Cd3Hg3Se2Te4 (C222) was studied in SG4, where its theoretical bandgap equals 0.00 eV. Within evGW0@r2SCAN, Ba₄O₃ (P-43m) is found to have a theoretical bandgap of 0.45 eV.